the transition state of the gas-phase protolysis Pt(CH3)(NH2)(cod) + NH3 → Pt(NH2)2(cod) + CH4, singlet path; cod: 1,5-cyclooctadiene
functional: ωB97X-D3(BJ)
breaking Pt–C bond length: 2.55 Å
Mayer bond order of the breaking Pt–C bond: 0.44
breaking H–N bond length: 1.26 Å
Mayer bond order of the breaking H–N bond: 0.44
length of the developing platinum–nitrogen bond: 2.17 Å
Mayer bond order (MBO) of the Pt–N bond being formed: 0.51

gaseous PtMe3(NH2)⁺, doublet, cation of: amidotrimethylplatinum
functional: ωB97X-D3(BJ)
distance from central Pt to ligand C: 2.012 Å
platinum–nitrogen distance: 2.092 Å
smallest ∠(C–Pt–C): 90 deg
largest ∠C–Pt–C: 99 deg
smallest carbon–platinum–nitrogen angle: 94 deg
largest C–Pt–N bond angle: 173 deg